First-principles data

According to HSE06, of the electrons alone, at long wavelengths, sodium silver tantalum nitride (NaAgTa₂N₄) (space group P-3m1) has a birefringence magnitude of 0.771 and a RI of 2.851.
According to HSEsol, of the electrons alone, at long wavelengths, AgAuICl (space group Cc) has a birefringence magnitude of 0.286 and a RI of 2.021.
At the PBE0, of the electrons alone, at long wavelengths level, double perovskite barium lutetium tantalate shows a birefringence magnitude of 0.000 and a RI of 2.020.
According to r2SCAN, of the electrons alone, at long wavelengths, rubidium zirconium arsenide (Rb₂ZrAs₂) (space group P4₂/mcm) has a birefringence magnitude of 1.123 and a RI of 2.505.
According to r2SCANh, of the electrons alone, at long wavelengths, indium tantalum oxide (InTaO₃) (space group R3m) has a birefringence magnitude of 0.101 and a RI of 2.578.
According to HSE06, on the structure from r2SCAN+U, of the electrons alone, at long wavelengths, MgFeP₂O₇ (space group P-1) has a birefringence magnitude of 0.033 and a RI of 1.667.
According to r2SCANh, of the electrons alone, at long wavelengths, ZnGeTe₂ (space group I-42d) has a birefringence magnitude of 0.294 and a RI of 3.196.
According to HSE06, of the electrons alone, at long wavelengths, ScNb3O6 (space group P6322) has a birefringence magnitude of 1.170 and a RI of 2.957.
According to HSEsol, of the electrons alone, at long wavelengths, RbLiMg₇Te₆Se₂ (space group P3m1) has a birefringence magnitude of 0.278 and a RI of 1.904.
According to r2SCAN, of the electrons alone, at long wavelengths, CuAl₄O₈H₃ (space group P-6m2) has a birefringence magnitude of 0.074 and a RI of 1.887.
According to r2SCAN, of the electrons alone, at long wavelengths, BiCdSiS₄ (space group P4/nnc) has a birefringence magnitude of 0.119 and a RI of 2.439.
At the HSEsol, of the electrons alone, at long wavelengths level, MgAuInS3 (space group R3m) shows a birefringence magnitude of 0.131 and a RI of 2.318.
At the r2SCANh, of the electrons alone, at long wavelengths level, BaTi₂O₃F₄ (space group Fmm2) shows a birefringence magnitude of 0.324 and a RI of 1.828.
According to r2SCANh, of the electrons alone, at long wavelengths, barium tantalum niobium oxide (BaTaNbO₆) (space group P-1) has a birefringence magnitude of 0.255 and a RI of 1.914.
At the r2SCAN, of the electrons alone, at long wavelengths level, MgCN2 (space group R-3m) shows a birefringence magnitude of 0.505 and a RI of 1.791.
At the r2SCAN, of the electrons alone, at long wavelengths level, K₂NaSbSeS₃ (space group Cmc2₁) shows a birefringence magnitude of 0.060 and a RI of 2.035.
At the HSE06, of the electrons alone, at long wavelengths level, lanthanum aluminum nitride (LaAlN₂) (space group C2/c) shows a birefringence magnitude of 0.030 and a RI of 2.434.
At the r2SCANh, of the electrons alone, at long wavelengths level, SrGa₂As₂O (space group R3m) shows a birefringence magnitude of 0.501 and a RI of 2.765.
At the r2SCAN, of the electrons alone, at long wavelengths level, InSb₂S₄Cl (space group C2/m) shows a birefringence magnitude of 0.523 and a RI of 2.344.
At the HSEsol, of the electrons alone, at long wavelengths level, indium aluminum antimonide (In₂AlSb₃) (space group I-4m2) shows a birefringence magnitude of 0.009 and a RI of 3.473.
According to HSEsol, of the electrons alone, at long wavelengths, barium yttrium manganese hydride (BaYMnH₆) (space group F-43m) has a birefringence magnitude of 0.000 and a RI of 2.404.
At the r2SCAN, of the electrons alone, at long wavelengths level, B2P2O7F2 (space group P-1) shows a birefringence magnitude of 0.064 and a RI of 1.538.
According to HSE06, of the electrons alone, at long wavelengths, MoB₂O₆ (space group C2) has a birefringence magnitude of 0.165 and a RI of 1.463.
At the r2SCAN, of the electrons alone, at long wavelengths level, SrZnO2 (space group Cmcm) shows a birefringence magnitude of 0.065 and a RI of 1.967.